Simulation summary

Crystal  Symmetry  Theory  E_vac − EF [eV]
Sc5As4Se (010)  Immm  r2SCAN  3.74